Computed values

compound, system, theory, remark, result
the reaction Ni(dmap)2* → Ni(CH3N(CH3)CH2C(CH3)O)(dmap)* + H* on Al-terminated NiAl(100), dmap: 1-dimethylamino-2-propoxide, rev-vdW-DF2, "the barrier may be too low, as DFT didn't follow the whole path", "d(C–H) at the transition state for the bond being cleaved 1.96 Å; rigid-slab imaginary frequency at the first-order saddle point, given as a positive number 531 cm^-1; q_ads(TS), net Bader charge -3.38 e; ΔE_ZPE‡ for the forward reaction -0.23 eV"
amorphous Ga-Zn oxide (Ga:Zn = 2:1), "Zn atom (bonded to 4 O; 3.41 Å from the defect) at an O vacancy holding one H (charge +1; as H on metal; the missing O was bonded to 3 Ga; nearest metals Ga at 1.6 Å, Ga at 2.7 Å, Ga at 3.2 Å, Ga at 3.4 Å and Zn at 3.4 Å)", r2SCAN meta-GGA, such values missed their lab check; a learned potential made the glass, ⁶⁷Zn quadrupolar coupling constant C_Q 21.2 MHz; electric field gradient asymmetry parameter 0.81
amorphous 2:1:3 indium-gallium-zinc oxide, "O atom (bonded to 2 Ga and 1 Zn; to 1 Ga and 2 Zn without the defect; 2.78 Å from the defect) at an O vacancy with one H 2.2 Å away (charge -1; as H on metal; the missing O was bonded to 1 Ga and 2 Zn; the metals nearest to the vacant site are In at 1.6 Å, In at 1.8 Å, Ga at 2.5 Å, Zn at 2.6 Å and Zn at 3.2 Å)", HSE06 on r²SCAN geometries, "such values missed their lab check; a learned potential made the glass; the structure isn't a minimum in HSE06; metals trap two of the electrons, and in HSE06 such forms are almost never as stable as charge +1; includes a lasting rearrangement of the glass", ¹⁷O QCC (C_Q) 5.40 MHz
GeO₂/Ge(001) stack, Ge atom (bonded to 4 Ge at 2.43 to 2.46 Å; 2.8 Å from the defect's centre; 8.0 Å into the Ge from the interface) at interstitial H (charge -1; 7.8 Å into the Ge from the interface) in a stack, HSE06 hybrid DFT, one small model of the interface, IAO partial charge on Ge in the ground state -0.01 e
reaction AlH(CH3)2* → AlH(CH3)* + CH3* on Al-terminated γ-TiAl(110) precovered with 4.4 N(CH3)2 per nm², supercell area of 1.37 nm², optB88-vdW//rev-vdW-DF2, "this method puts whole depositions too far uphill; the layer rearranges into a higher form than its reference, and a lower one may exist; an adsorbed state may be short-lived", reaction energy at infinite separation of the adsorbed species -0.89 eV
adsorbate-free W(110), "one impact of a neutral 50 eV Ar atom, incident angle 30° (0° = normal), undeflected path 1.73 Å from one W and 0.96 Å from a second, both in the top layer, sample at 0 K, depths referenced to the topmost host atom, negative outward", r²SCAN molecular dynamics, "one trajectory, not a mean", potential energy gained by the system at time 135.5 fs 18.17 eV; potential energy gained by the system at time 555.5 fs 6.74 eV
InGaZnO₄ in the amorphous state, "O atom (of a hydroxyl; neighbours In at 2.10 Å (which has 6 O), In at 2.14 Å (5 O); H at 0.995 Å; 1.0 Å from the defect) at interstitial H (charge +1; as a hydroxyl; nearest metals Zn at 2.6 Å, In at 2.6 Å, Ga at 2.6 Å, In at 2.7 Å and Zn at 2.8 Å), 1 eV line broadening, absolute energy scale set by the measured peak of ZnO", r²SCAN with half a core hole, such values missed their lab check; a learned potential made the glass; includes a lasting rearrangement of the glass, oxygen K-edge photoabsorption onset (defined by σ reaching 0.25 Mb) 532.67 eV; centre of gravity of the oxygen K-edge X-ray absorption spectrum over 528–548 eV 540.17 eV; energy position of peak 1 of 2 in the O K-edge X-ray absorption near-edge structure 534.2 eV; O K-edge XAS peak position (peak 2 of 2) 540.6 eV
dimer-reconstructed Si(100)-(2×1) surface with each dimer atom capped by one Br, "etch step (*Si)2SiBr2 → the surface without it + SiBr2(g) (SiBr2 leaving; once the site has reacted with 1 Br2), 1.18 nm² supercell", RPBE//r²SCAN+rVV10, r2SCAN+rVV10 missed its lab check on barriers; includes the strain of a crowded layer; one ligand starts as a bridge to another atom; other bonds change too, "activation energy 0.80 eV; barrier for the reverse step, starting from the adsorbed products 1.90 eV; effective activation energy E_a,eff (largest uphill climb from any state to a later one, desorption included) 0.80 eV"
a Si dangling bond (backed by three O) near the interface of SiO2 on the polar faces of 4H-SiC, "4.6 Å into the amorphous SiO2 from interface 1, the Si face, (0001), of 4H-SiC against SiO2, total charge 0, reaction: Si-H + H2S → Si-SH + H2", r2SCAN meta-GGA, one path at one site in one model; an end point may not be fully relaxed; the path dips below its end; the products have a lower arrangement; not checked against measurements, energy of the final configuration relative to an isolated uncharged passivated centre and one H₂S molecule in vacuum 0.00 eV
gas-phase ligand metathesis Nb(N(CH₃)₂)5 + Al(CH₃)₃ → Nb(N(CH₃)₂)4(CH₃) + Al(N(CH₃)₂)(CH₃)₂, -, ωB97X-D3(BJ), -, activation entropy ΔS‡ at 298 K and 1 bar for the singlet pathway from isolated reactants -254.8 J/(mol K); ZPVE term in the enthalpy barrier for the singlet channel with respect to infinitely separated reactants 22.3 kJ mol⁻¹
an isolated pair of neutral Ti and Bi atoms, "lowest electronic state found, head-on collision, by centre-of-mass energy", scalar-relativistic CCSD(T), not checked against measurements, distance of closest approach r_0 at E = 300 eV 0.904 Å; distance of closest approach r_0 at E = 1000 eV 0.655 Å; distance of closest approach r_0 at E = 3000 eV 0.4663 Å
corundum (Al₂O₃), "Cl-Y pair (Cl_O–Y_Al), charge 0, spin 1/2, about C1 symmetry, nucleus: O with 4 Al at 1.86 to 1.99 Å, 3.13 Å from the atom with the most spin", r²SCAN on HSE06 geometries, this charge is never the stable one, ¹⁷O nuclear quadrupole coupling e²Qq/h 1.97 MHz; atomic spin population (Voronoi partitioning) 0.042 electrons